Calculated properties

formula  space group  case  functional  remark  calculated Eg [eV]
monoclinic SnMnNa2O4  P2/m  FM spin arrangement  r2SCAN  doubtful  0.3
tetragonal AgNb8  I4/mmm  -  PBEsol  -  0.0
orthorhombic ScMgNO  Pbcm  at a pressure of 6 GPa  DD-r²SCANH  -  3.3
monoclinic Ca8Te3SeF8  C2/m  with the lattice vectors of Ca8Te3SeH8  mBEEF  -  2.5